Simulation summary

a collision-limit estimate on CCSD(T)//PBE0-D3(BJ) gives the gas-phase reaction TiF2(OH)2 → TiF2(OH) + OH (remark: not checked against measurements) a log₁₀ of the upper-bound high-pressure-limit rate coefficient in s⁻¹ at 200 °C of -31.1, a log₁₀ of the upper-bound high-pressure-limit rate coefficient in s⁻¹ at 300 °C of -22.7 and a log₁₀ of the upper-bound high-pressure-limit rate coefficient in s⁻¹ at 400 °C of -16.8.

a collision-limit estimate on r2SCAN-D4//PBE0-D3(BJ) predicts that the gas-phase reaction AlCpCl2 → AlCl2 + Cp (remark: not checked against measurements) has a log₁₀ of the upper-bound high-pressure-limit rate coefficient in s⁻¹ at 200 °C of -15.6, a log₁₀ of the upper-bound high-pressure-limit rate coefficient in s⁻¹ at 300 °C of -9.5 and a log₁₀ of the upper-bound high-pressure-limit rate coefficient in s⁻¹ at 400 °C of -5.3.

a collision-limit estimate on CCSD(T)//PBE0-D3(BJ) predicts that the gas-phase reaction ZrCl2(OiPr)2 → ZrCl(OiPr)2 + Cl (remark: not checked against measurements) has a log₁₀ of the upper-bound high-pressure-limit rate coefficient in s⁻¹ at 200 °C of -37.2, a log₁₀ of the upper-bound high-pressure-limit rate coefficient in s⁻¹ at 300 °C of -27.7 and a log₁₀ of the upper-bound high-pressure-limit rate coefficient in s⁻¹ at 400 °C of -21.1.

a collision-limit estimate on CCSD(T)//PBE0-D3(BJ) predicts that the gas-phase reaction Zr(MeCp)H3 → Zr(MeCp)H2 + H (remark: not checked against measurements) has a log₁₀ of the upper-bound high-pressure-limit rate coefficient in s⁻¹ at 200 °C of -17.2, a log₁₀ of the upper-bound high-pressure-limit rate coefficient in s⁻¹ at 300 °C of -11.2 and a log₁₀ of the upper-bound high-pressure-limit rate coefficient in s⁻¹ at 400 °C of -7.0.

a collision-limit estimate on ωB97M(2)//PBE0-D3(BJ) gives the gas-phase reaction CrO2I2 → CrO2I + I (remark: not checked against measurements; far from the other functionals) a log₁₀ of the upper-bound high-pressure-limit rate coefficient in s⁻¹ at 200 °C of -10.1, a log₁₀ of the upper-bound high-pressure-limit rate coefficient in s⁻¹ at 300 °C of -5.3 and a log₁₀ of the upper-bound high-pressure-limit rate coefficient in s⁻¹ at 400 °C of -2.0.

a collision-limit estimate on ωB97M(2)//PBE0-D3(BJ) gives the gas-phase reaction LaCl2(OSiMe3) → LaCl2 + OSiMe3 (remark: not checked against measurements) a log₁₀ of the upper-bound high-pressure-limit rate coefficient in s⁻¹ at 200 °C of -43.4, a log₁₀ of the upper-bound high-pressure-limit rate coefficient in s⁻¹ at 300 °C of -32.4 and a log₁₀ of the upper-bound high-pressure-limit rate coefficient in s⁻¹ at 400 °C of -24.8.

a collision-limit estimate on CCSD(T)//PBE0-D3(BJ) predicts that the gas-phase reaction AlH2(iBu) → AlH2 + iBu (remark: not checked against measurements) has a log₁₀ of the upper-bound high-pressure-limit rate coefficient in s⁻¹ at 200 °C of -16.8, a log₁₀ of the upper-bound high-pressure-limit rate coefficient in s⁻¹ at 300 °C of -10.6 and a log₁₀ of the upper-bound high-pressure-limit rate coefficient in s⁻¹ at 400 °C of -6.2.

a collision-limit estimate on ωB97M(2)//PBE0-D3(BJ) gives the gas-phase reaction TeMeCl → TeCl + Me (remark: not checked against measurements; spin-orbit coupling is treated only roughly) a log₁₀ of the upper-bound high-pressure-limit rate coefficient in s⁻¹ at 200 °C of -7.9, a log₁₀ of the upper-bound high-pressure-limit rate coefficient in s⁻¹ at 300 °C of -3.6 and a log₁₀ of the upper-bound high-pressure-limit rate coefficient in s⁻¹ at 400 °C of -0.5.

a collision-limit estimate on PBE0-D3(BJ) predicts that the gas-phase reaction GeMe3(CF3) → GeMe3 + CF3 (remark: not checked against measurements) has a log₁₀ of the upper-bound high-pressure-limit rate coefficient in s⁻¹ at 200 °C of -16.6, a log₁₀ of the upper-bound high-pressure-limit rate coefficient in s⁻¹ at 300 °C of -10.3 and a log₁₀ of the upper-bound high-pressure-limit rate coefficient in s⁻¹ at 400 °C of -5.9.

a collision-limit estimate on PBE0-D3(BJ) gives the gas-phase reaction ScH3 → ScH2 + H (remark: not checked against measurements) a log₁₀ of the upper-bound high-pressure-limit rate coefficient in s⁻¹ at 200 °C of -14.4, a log₁₀ of the upper-bound high-pressure-limit rate coefficient in s⁻¹ at 300 °C of -9.0 and a log₁₀ of the upper-bound high-pressure-limit rate coefficient in s⁻¹ at 400 °C of -5.3.

a collision-limit estimate on PBE0-D3(BJ) predicts that the gas-phase reaction NbF → Nb + F (remark: not checked against measurements; spin-orbit coupling is treated only roughly) has a log₁₀ of the upper-bound high-pressure-limit rate coefficient in s⁻¹ at 200 °C of -45.4, a log₁₀ of the upper-bound high-pressure-limit rate coefficient in s⁻¹ at 300 °C of -34.8 and a log₁₀ of the upper-bound high-pressure-limit rate coefficient in s⁻¹ at 400 °C of -27.4.

a collision-limit estimate on r2SCAN-D4//PBE0-D3(BJ) gives the gas-phase reaction [Li(OiPr)]2 → 2 Li(OiPr) (remark: not checked against measurements) a log₁₀ of the upper-bound high-pressure-limit rate coefficient in s⁻¹ at 200 °C of -7.2, a log₁₀ of the upper-bound high-pressure-limit rate coefficient in s⁻¹ at 300 °C of -2.6 and a log₁₀ of the upper-bound high-pressure-limit rate coefficient in s⁻¹ at 400 °C of 0.7.

a collision-limit estimate on CCSD(T)//PBE0-D3(BJ) gives the gas-phase reaction ReCp(CO)2(thf) → ReCp(CO)2 + THF (thf: tetrahydrofuran) (remark: not checked against measurements) a log₁₀ of the upper-bound high-pressure-limit rate coefficient in s⁻¹ at 200 °C of 4.2, a log₁₀ of the upper-bound high-pressure-limit rate coefficient in s⁻¹ at 300 °C of 6.8 and a log₁₀ of the upper-bound high-pressure-limit rate coefficient in s⁻¹ at 400 °C of 8.6.

a collision-limit estimate on PBE0-D3(BJ) predicts that the gas-phase reaction HfF3(OH) → HfF3 + OH (remark: not checked against measurements) has a log₁₀ of the upper-bound high-pressure-limit rate coefficient in s⁻¹ at 200 °C of -42.0, a log₁₀ of the upper-bound high-pressure-limit rate coefficient in s⁻¹ at 300 °C of -31.8 and a log₁₀ of the upper-bound high-pressure-limit rate coefficient in s⁻¹ at 400 °C of -24.6.

a collision-limit estimate on CCSD(T)//PBE0-D3(BJ) predicts that the gas-phase reaction MoCp(allyl)(CO)2 → Mo(allyl)(CO)2 + Cp (remark: not checked against measurements; a ground state's spin is unsure) has a log₁₀ of the upper-bound high-pressure-limit rate coefficient in s⁻¹ at 200 °C of -33.4, a log₁₀ of the upper-bound high-pressure-limit rate coefficient in s⁻¹ at 300 °C of -23.9 and a log₁₀ of the upper-bound high-pressure-limit rate coefficient in s⁻¹ at 400 °C of -17.1.

a collision-limit estimate on PBE0-D3(BJ) predicts that the gas-phase reaction MnCp(CO)2(thf) → MnCp(CO)2 + THF (thf: tetrahydrofuran) (remark: not checked against measurements; a ground state's spin is unsure; at the collision or kT/h limit) has a log₁₀ of the upper-bound high-pressure-limit rate coefficient in s⁻¹ at 200 °C of 13.0, a log₁₀ of the upper-bound high-pressure-limit rate coefficient in s⁻¹ at 300 °C of 13.1 and a log₁₀ of the upper-bound high-pressure-limit rate coefficient in s⁻¹ at 400 °C of 13.1.

a collision-limit estimate on ωB97M-V//PBE0-D3(BJ) gives the gas-phase reaction GaEt3(thf) → GaEt3 + THF (thf: tetrahydrofuran) (remark: not checked against measurements) a log₁₀ of the upper-bound high-pressure-limit rate coefficient in s⁻¹ at 200 °C of 11.8 and a log₁₀ of the upper-bound high-pressure-limit rate coefficient in s⁻¹ at 300 °C of 12.9.

a collision-limit estimate on PBE0-D3(BJ) predicts that the gas-phase reaction Y(hmds)3 → Y(hmds)2 + hmds (hmds: bis(trimethylsilyl)amido) (remark: not checked against measurements; the functionals disagree widely) has a log₁₀ of the upper-bound high-pressure-limit rate coefficient in s⁻¹ at 200 °C of -31.4, a log₁₀ of the upper-bound high-pressure-limit rate coefficient in s⁻¹ at 300 °C of -21.9 and a log₁₀ of the upper-bound high-pressure-limit rate coefficient in s⁻¹ at 400 °C of -15.3.

a collision-limit estimate on CCSD(T)//PBE0-D3(BJ) predicts that the gas-phase reaction CoI(CO)4 → Co(CO)4 + I (remark: not checked against measurements; a large T1 diagnostic) has a log₁₀ of the upper-bound high-pressure-limit rate coefficient in s⁻¹ at 200 °C of -1.2, a log₁₀ of the upper-bound high-pressure-limit rate coefficient in s⁻¹ at 300 °C of 2.0 and a log₁₀ of the upper-bound high-pressure-limit rate coefficient in s⁻¹ at 400 °C of 4.2.

a collision-limit estimate on CCSD(T)//PBE0-D3(BJ) gives the gas-phase reaction Ge(NMe2)4 → Ge(NMe2)3 + NMe2 (remark: not checked against measurements) a log₁₀ of the upper-bound high-pressure-limit rate coefficient in s⁻¹ at 200 °C of -13.9, a log₁₀ of the upper-bound high-pressure-limit rate coefficient in s⁻¹ at 300 °C of -7.8 and a log₁₀ of the upper-bound high-pressure-limit rate coefficient in s⁻¹ at 400 °C of -3.6.

a collision-limit estimate on PBE0-D3(BJ) predicts that the gas-phase reaction SiCl2(OMe2) → SiCl2 + Me2O (remark: not checked against measurements) has a log₁₀ of the upper-bound high-pressure-limit rate coefficient in s⁻¹ at 200 °C of 10.6, a log₁₀ of the upper-bound high-pressure-limit rate coefficient in s⁻¹ at 300 °C of 11.8 and a log₁₀ of the upper-bound high-pressure-limit rate coefficient in s⁻¹ at 400 °C of 12.6.

a collision-limit estimate on r2SCAN-D4//PBE0-D3(BJ) gives the gas-phase reaction Sn(iBu)4 → Sn(iBu)3 + iBu (remark: not checked against measurements) a log₁₀ of the upper-bound high-pressure-limit rate coefficient in s⁻¹ at 200 °C of -6.5, a log₁₀ of the upper-bound high-pressure-limit rate coefficient in s⁻¹ at 300 °C of -1.6 and a log₁₀ of the upper-bound high-pressure-limit rate coefficient in s⁻¹ at 400 °C of 1.8.

a collision-limit estimate on ωB97M-V//PBE0-D3(BJ) gives the gas-phase reaction Ru(PhEt)(tBu-dad) → Ru(PhEt) + tBu-dad (PhEt: ethylbenzene, tBu-dad: 1,4-di-tert-butyl-1,4-diazabutadiene) (remark: not checked against measurements; the functionals disagree widely) a log₁₀ of the upper-bound high-pressure-limit rate coefficient in s⁻¹ at 200 °C of -12.1, a log₁₀ of the upper-bound high-pressure-limit rate coefficient in s⁻¹ at 300 °C of -6.2 and a log₁₀ of the upper-bound high-pressure-limit rate coefficient in s⁻¹ at 400 °C of -2.1.

a collision-limit estimate on r2SCAN-D4//PBE0-D3(BJ) gives the gas-phase reaction [InMe2(NMe2)]2 → 2 InMe2(NMe2) (remark: not checked against measurements) a log₁₀ of the upper-bound high-pressure-limit rate coefficient in s⁻¹ at 200 °C of -1.4, a log₁₀ of the upper-bound high-pressure-limit rate coefficient in s⁻¹ at 300 °C of 2.3 and a log₁₀ of the upper-bound high-pressure-limit rate coefficient in s⁻¹ at 400 °C of 4.8.

a collision-limit estimate on ωB97M(2)//PBE0-D3(BJ) predicts that the gas-phase reaction [AgI]2 → 2 AgI (remark: not checked against measurements) has a log₁₀ of the upper-bound high-pressure-limit rate coefficient in s⁻¹ at 200 °C of -5.2, a log₁₀ of the upper-bound high-pressure-limit rate coefficient in s⁻¹ at 300 °C of -1.3 and a log₁₀ of the upper-bound high-pressure-limit rate coefficient in s⁻¹ at 400 °C of 1.5.

a collision-limit estimate on r2SCAN-D4//PBE0-D3(BJ) predicts that the gas-phase reaction TiCp2(OiPr)2 → TiCp2(OiPr) + OiPr (remark: not checked against measurements) has a log₁₀ of the upper-bound high-pressure-limit rate coefficient in s⁻¹ at 200 °C of -10.8, a log₁₀ of the upper-bound high-pressure-limit rate coefficient in s⁻¹ at 300 °C of -5.3 and a log₁₀ of the upper-bound high-pressure-limit rate coefficient in s⁻¹ at 400 °C of -1.4.

a collision-limit estimate on CCSD(T)//PBE0-D3(BJ) gives the gas-phase reaction [InCl2(SH)]2 → 2 InCl2(SH) (remark: not checked against measurements) a log₁₀ of the upper-bound high-pressure-limit rate coefficient in s⁻¹ at 200 °C of 4.7, a log₁₀ of the upper-bound high-pressure-limit rate coefficient in s⁻¹ at 300 °C of 7.4 and a log₁₀ of the upper-bound high-pressure-limit rate coefficient in s⁻¹ at 400 °C of 9.4.

a collision-limit estimate on r2SCAN-D4//PBE0-D3(BJ) gives the gas-phase reaction SbCl2(OEt) → SbCl2 + OEt (remark: not checked against measurements) a log₁₀ of the upper-bound high-pressure-limit rate coefficient in s⁻¹ at 200 °C of -11.9, a log₁₀ of the upper-bound high-pressure-limit rate coefficient in s⁻¹ at 300 °C of -6.4 and a log₁₀ of the upper-bound high-pressure-limit rate coefficient in s⁻¹ at 400 °C of -2.5.

a collision-limit estimate on PBE0-D3(BJ) gives the gas-phase reaction PMe → P + Me (remark: not checked against measurements) a log₁₀ of the upper-bound high-pressure-limit rate coefficient in s⁻¹ at 200 °C of -14.7, a log₁₀ of the upper-bound high-pressure-limit rate coefficient in s⁻¹ at 300 °C of -9.3 and a log₁₀ of the upper-bound high-pressure-limit rate coefficient in s⁻¹ at 400 °C of -5.5.

a collision-limit estimate on ωB97M(2)//PBE0-D3(BJ) predicts that the gas-phase reaction Zr(OMe)4(NMe3) → Zr(OMe)4 + NMe3 (remark: not checked against measurements) has a log₁₀ of the upper-bound high-pressure-limit rate coefficient in s⁻¹ at 200 °C of 9.2, a log₁₀ of the upper-bound high-pressure-limit rate coefficient in s⁻¹ at 300 °C of 10.5 and a log₁₀ of the upper-bound high-pressure-limit rate coefficient in s⁻¹ at 400 °C of 11.5.

a collision-limit estimate on ωB97M(2)//PBE0-D3(BJ) predicts that the gas-phase reaction TiBr(NMe2)3 → TiBr(NMe2)2 + NMe2 (remark: not checked against measurements) has a log₁₀ of the upper-bound high-pressure-limit rate coefficient in s⁻¹ at 200 °C of -17.6, a log₁₀ of the upper-bound high-pressure-limit rate coefficient in s⁻¹ at 300 °C of -10.9 and a log₁₀ of the upper-bound high-pressure-limit rate coefficient in s⁻¹ at 400 °C of -6.3.

a collision-limit estimate on ωB97M(2)//PBE0-D3(BJ) gives the gas-phase reaction Si(NEtMe)(OMe)3 → Si(NEtMe)(OMe)2 + OMe (remark: not checked against measurements) a log₁₀ of the upper-bound high-pressure-limit rate coefficient in s⁻¹ at 200 °C of -37.1, a log₁₀ of the upper-bound high-pressure-limit rate coefficient in s⁻¹ at 300 °C of -27.2 and a log₁₀ of the upper-bound high-pressure-limit rate coefficient in s⁻¹ at 400 °C of -20.3.